Task: estimate the rev-vdW-DF2 result for C1 Ge1 (P6$_{3}$/mmc, hexagonal) (remark: doubtful).
Answer: harmonic mean of the directional hole effective masses 0.450 m0

Q: What does DFT (PBE) give for Ge3N4 (P31c) (+2% uniaxial strain along [0001], other dimensions held) (remark: doubtful)?
A: The harmonic mean of the directional hole effective masses is 1.488 m0 and the strain energy E$_{s}$ is 4.575 meV/atom.

Task: estimate the r2SCAN meta-GGA result for ZrO2 (Pca21).
Answer: harmonic mean of the directional hole effective masses 1.933 m0

Task: estimate the LAK result for Ba1 Hf1 O6 Pb1 Sr1 (F$\bar{4}$3m, cubic) (remark: doubtful).
Answer: harmonic mean of the directional hole effective masses 1.314 m0

Q: What does DFT (PBEsol) give for bixbyite-type Al$_{2}$O$_{3}$ (remark: doubtful)?
A: The harmonic mean of the directional hole effective masses is 3.056 m0.

Task: estimate the GFN1-xTB (tight binding) result for ZrSi5N8 (Pm) (on the lattice of GeSi5N8).
Answer: harmonic mean of the directional hole effective masses 2.234 m0

Q: What does DFT (PBE) give for the scandium indium gallium nitride Sc$_{4}$InGaN$_{6}$ (C2/m, monoclinic) ((001) biaxial strain, ε = -3%) (remark: doubtful)?
A: The harmonic mean of the directional hole effective masses is 0.402 m0 and the strain energy E$_{s}$ is 24.43 meV/atom.

Task: estimate the DFT (PBE) result for the sodium nickel vanadium oxide NaNiVO$_{4}$ (Cmcm, orthorhombic) (remark: doubtful).
Answer: harmonic mean of the directional hole effective masses 3.986 m0

Task: estimate the mBJ result for the cadmium magnesium zinc telluride Cd$_{4}$Mg$_{3}$ZnTe$_{8}$ (I$\bar{4}$m2, tetragonal) (at 0.5 gigapascals).
Answer: harmonic mean of the directional hole effective masses 0.386 m0

Task: estimate the DFT (PBE) result for C3 Si2 Sn1 (Cm, monoclinic) ((001) biaxial strain, ε = -1.5%).
Answer: harmonic mean of the directional hole effective masses 0.462 m0, strain energy E$_{s}$ 7.839 meV/atom and average in-plane normal stress (+ tensile, − compressive) -6.984 GPa

Task: estimate the DFT-LDA result for GaAlBN3 (Cm) (remark: doubtful).
Answer: harmonic mean of the directional hole effective masses 0.897 m0

Q: What does rSCAN give for ordered Zr$_{0.5}$Ti$_{0.5}$O$_{2}$ (P$\bar{4}$m2, tetragonal) (remark: doubtful)?
A: The harmonic mean of the directional hole effective masses is 1.291 m0.

In the lab, TiO2 (anatase, I41/amd) shows a hole mass of 0.8 m_e (298 K).
Q: What does DFT (PBEsol) give for the titanium oxide TiO$_{2}$ (P3$_{2}$21, trigonal) (remark: doubtful)?
A: The harmonic mean of the directional hole effective masses is 1.680 m0.

Task: estimate the mBJ result for LiPS3 (C2/m) (remark: doubtful).
Answer: harmonic mean of the directional hole effective masses 1.305 m0

Q: What does DFT-LDA give for the copper gallium bromide CuGaBr$_{4}$ (C2/m, monoclinic) (remark: doubtful)?
A: The harmonic mean of the directional hole effective masses is 1.431 m0.

Q: What does mBJ give for the lanthanum lutetium oxide LaLuO$_{3}$ (P2$_{1}$/m, monoclinic) (remark: doubtful)?
A: The harmonic mean of the directional hole effective masses is 2.761 m0.

Q: What does GLLB-SC give for WMo4S10 (Cm)?
A: The harmonic mean of the directional hole effective masses is 0.691 m0.

Task: estimate the DFT (PBE) result for ordered Zr$_{0.25}$Ti$_{0.75}$O$_{2}$ (C222, orthorhombic) (uniaxial strain ∥ [001]: -1%) (remark: doubtful).
Answer: harmonic mean of the directional hole effective masses 2.652 m0

Task: estimate the RPBE result for a sheet of Br1 N1 Zr1 (isotropic in-plane strain of +2%).
Answer: harmonic mean of the directional hole effective masses 1.879 m0, strain energy E$_{s}$ 8.259 meV/atom and average in-plane stress σ$_{2D}$ (+ tensile, − compressive) 3.352 N/m

Q: What does rev-vdW-DF2 give for SnPbSSe (Pm) (-2.25% uniaxial strain along [010]) (remark: doubtful: the k-points may have missed a band edge, or a crossing of bands)?
A: The harmonic mean of the directional hole effective masses is 0.487 m0.

Task: estimate the r2SCAN meta-GGA result for C1 S4 Sn1 (C2/m, monoclinic).
Answer: harmonic mean of the directional hole effective masses 0.211 m0

Task: estimate the DFT-LDA result for ordered Ge$_{0.25}$Si$_{0.75}$O$_{2}$ (P3m1, trigonal) (remark: doubtful).
Answer: harmonic mean of the directional hole effective masses 1.694 m0

Q: What does DFT-LDA give for the lead scandium tantalum oxide Pb$_{2}$ScTaO$_{6}$ (P4/mmm, tetragonal) (remark: doubtful)?
A: The harmonic mean of the directional hole effective masses is 0.464 m0.

Task: estimate the DFT (PBE) result for LiAg3O2 (Ibam) (+2.25% shear strain between [010] and [001]).
Answer: harmonic mean of the directional hole effective masses 0.515 m0

Task: estimate the DFT (PBE) result for Na6O2BrI (P4/mmm) (+0.5% biaxial strain in the (100) plane).
Answer: harmonic mean of the directional hole effective masses 1.381 m0, strain energy E$_{s}$ 0.177 meV/atom and average in-plane normal stress (+ tensile, − compressive) 0.315 GPa

Task: estimate the r2SCAN meta-GGA result for Ag2SiO3 (Cmcm).
Answer: harmonic mean of the directional hole effective masses 1.204 m0

Task: estimate the DFT (PBEsol) result for Ag2TaNbO6 (Fm-3m).
Answer: harmonic mean of the directional hole effective masses 1.583 m0

Q: What does DFT-LDA give for PbGeTi2O6 (P4/mmm)?
A: The harmonic mean of the directional hole effective masses is 0.422 m0.

Task: estimate the DFT (PBEsol) result for a sheet of Mo1 S1 Se1 (-1.5% in-plane uniaxial strain perpendicular to the shortest lattice vector).
Answer: harmonic mean of the directional hole effective masses 0.684 m0, strain energy E$_{s}$ 2.835 meV/atom and uniaxial stress (tension positive) -1.929 N/m

Task: estimate the BLYP result for the bismuth indium gallium oxide Bi$_{2}$InGaO$_{6}$ (P$\bar{6}$m2, hexagonal).
Answer: harmonic mean of the directional hole effective masses 1.332 m0

Task: estimate the DFT (PBE) result for Mg2 O6 Si1 Sn1 (R3, rhombohedral).
Answer: harmonic mean of the directional hole effective masses 2.186 m0

Task: estimate the DFT (PBE) result for AlIn3O6 (R32) (R3 order with 38% unlike pairs) (remark: doubtful).
Answer: harmonic mean of the directional hole effective masses 4.591 m0